Task: estimate the DFT (r2SCAN) result for Ag2SbPS4 (Cm).
Answer: nearest-neighbour bond length d(P–S) 2.09 angstrom, nearest-neighbour bond length d(Ag–P) 2.39 angstrom, nearest-neighbour bond length d(Ag–S) 2.39 angstrom and nearest-neighbour bond length d(Sb–S) 2.48 angstrom

Q: What does DFT (r2SCAN) give for ZnSnF6 (zinc hexafluorostannate) (Fm-3m)?
A: The nearest-neighbour bond length d(Sn–F) is 1.97 angstrom and the nearest-neighbour bond length d(Zn–F) is 2.01 angstrom.

Task: estimate the DFT (r2SCAN) result for La2Ni4Sb3As (P-4m2).
Answer: nearest-neighbour bond length d(Ni–As) 2.48 angstrom, nearest-neighbour bond length d(Ni–Sb) 2.48 angstrom and nearest-neighbour bond length d(La–Ni) 3.31 angstrom

Q: What does DFT (r2SCAN) give for Na3TcF8 (Pm-3m)?
A: The nearest-neighbour bond length d(Tc–F) is 2.01 angstrom and the nearest-neighbour bond length d(Na–F) is 2.35 angstrom.

Task: estimate the DFT (r2SCAN) result for Na2PmBiS4 (P2/m).
Answer: nearest-neighbour bond length d(Bi–S) 2.83 angstrom, nearest-neighbour bond length d(Pm–S) 2.83 angstrom and nearest-neighbour bond length d(Na–S) 2.93 angstrom

Task: estimate the r2SCAN+rVV10 result for Cs2NaAlCl6 (Fm-3m).
Answer: nearest-neighbour bond length d(Al–Cl) 2.34 angstrom, nearest-neighbour bond length d(Na–Cl) 2.75 angstrom and nearest-neighbour bond length d(Cs–Cl) 3.61 angstrom

Q: What does r2SCAN+rVV10 give for RbCeNiS3 (Cmcm)?
A: The nearest-neighbour bond length d(Ni–S) is 2.27 angstrom, the nearest-neighbour bond length d(Ce–S) is 2.72 angstrom and the nearest-neighbour bond length d(Rb–S) is 3.35 angstrom.

Task: estimate the r2SCAN+rVV10 result for SrAg2NpBr8 (P-1).
Answer: nearest-neighbour bond length d(Ag–Br) 2.60 angstrom, nearest-neighbour bond length d(Np–Br) 2.74 angstrom and nearest-neighbour bond length d(Sr–Br) 2.99 angstrom

Task: estimate the DFT (r2SCAN) result for K3Bi2PaO9 (P-3m1).
Answer: nearest-neighbour bond length d(Bi–O) 2.10 angstrom, nearest-neighbour bond length d(Pa–O) 2.15 angstrom and nearest-neighbour bond length d(K–O) 2.94 angstrom

Task: estimate the r2SCAN+rVV10 result for K2SrCd2Se4 (C2/m).
Answer: nearest-neighbour bond length d(Cd–Se) 2.57 angstrom, nearest-neighbour bond length d(Sr–Se) 3.06 angstrom and nearest-neighbour bond length d(K–Se) 3.43 angstrom

Task: estimate the DFT (r2SCAN) result for Ca4Au3Bi (I4/mmm).
Answer: nearest-neighbour bond length d(Ca–Au) 3.12 angstrom and nearest-neighbour bond length d(Ca–Bi) 3.25 angstrom

Q: What does DFT (r2SCAN) give for Ba2Ca2Mg (I4/mmm)?
A: The nearest-neighbour bond length d(Ba–Mg) is 3.75 angstrom and the distance between nearest calcium atoms is 3.85 angstrom.

Task: estimate the r2SCAN+rVV10 result for MoTeSe (R3m).
Answer: nearest-neighbour bond length d(Mo–Se) 2.54 angstrom and nearest-neighbour bond length d(Mo–Te) 2.71 angstrom

Q: What does DFT (r2SCAN) give for Cu6AmO8Cl (Fm-3m)?
A: The nearest-neighbour bond length d(Cu–O) is 1.92 angstrom, the nearest-neighbour bond length d(Am–O) is 2.31 angstrom and the nearest-neighbour bond length d(Cu–Cl) is 3.27 angstrom.

Task: estimate the DFT (r2SCAN) result for Ba4ZnO (Cmcm).
Answer: nearest-neighbour bond length d(Ba–O) 2.50 angstrom and nearest-neighbour bond length d(Ba–Zn) 3.48 angstrom

Q: What does DFT (r2SCAN) give for CaAu8Bi3 (R3m)?
A: The distance between nearest gold atoms is 2.79 angstrom, the nearest-neighbour bond length d(Au–Bi) is 3.23 angstrom and the nearest-neighbour bond length d(Ca–Au) is 3.28 angstrom.

Task: estimate the r2SCAN+rVV10 result for Ba2FeS3 (Pnma).
Answer: nearest-neighbour bond length d(Fe–S) 2.30 angstrom and nearest-neighbour bond length d(Ba–S) 3.13 angstrom

Task: estimate the DFT (r2SCAN) result for Ca2Pd3AlSi4 (P-4m2).
Answer: nearest-neighbour bond length d(Pd–Si) 2.43 angstrom, nearest-neighbour bond length d(Al–Si) 2.54 angstrom and nearest-neighbour bond length d(Ca–Si) 3.11 angstrom

Q: What does DFT (r2SCAN) give for AgCu2AlSe4 (I-42m)?
A: The nearest-neighbour bond length d(Cu–Se) is 2.39 angstrom, the nearest-neighbour bond length d(Al–Se) is 2.40 angstrom and the nearest-neighbour bond length d(Ag–Se) is 2.59 angstrom.

Task: estimate the DFT (r2SCAN) result for VFe2Ir5 (Fmm2).
Answer: nearest-neighbour bond length d(Fe–Ir) 2.61 angstrom, distance between nearest iridium atoms 2.63 angstrom and nearest-neighbour bond length d(V–Ir) 2.63 angstrom

Q: What does DFT (r2SCAN) give for K4IrO6 (R-3c)?
A: The nearest-neighbour bond length d(Ir–O) is 1.88 angstrom and the nearest-neighbour bond length d(K–O) is 2.61 angstrom.

Q: What does DFT (r2SCAN) give for Zr5Rh2Al4 (Pbam)?
A: The nearest-neighbour bond length d(Zr–Rh) is 2.66 angstrom, the nearest-neighbour bond length d(Rh–Al) is 2.73 angstrom and the nearest-neighbour bond length d(Zr–Al) is 2.96 angstrom.

Task: estimate the DFT (r2SCAN) result for Nb3Cu2 (I4/mmm).
Answer: distance between nearest copper atoms 2.62 angstrom, nearest-neighbour bond length d(Nb–Cu) 2.68 angstrom and distance between nearest niobium atoms 2.80 angstrom

Task: estimate the DFT (r2SCAN) result for KAgRu2O8 (C2/m).
Answer: nearest-neighbour bond length d(Ru–O) 1.72 angstrom, nearest-neighbour bond length d(Ag–O) 2.26 angstrom and nearest-neighbour bond length d(K–O) 2.64 angstrom